First-principles data

Crystal & Symmetry & Method & Result \\
\hline
C17H19N & P-1 & r²SCAN+rVV10 & principal component of the electric field gradient at the nitrogen site -10.4 ×10²¹ V/m²; EFG asymmetry (N) 0.14; abs(CQ) for N 5.13 MHz; highest pure quadrupole resonance frequency of nitrogen 4.02 MHz \\
ZnTaO3F & P-1 & r2SCAN & principal component of the electric field gradient at the zinc site -10.7 ×10²¹ V/m²; EFG asymmetry (Zn) 0.31; abs(CQ) for Zn 31.4 MHz; highest pure quadrupole resonance frequency of zinc 9.26 MHz; principal component of the electric field gradient at the tantalum site 12.2 ×10²¹ V/m²; EFG asymmetry (Ta) 0.42 \\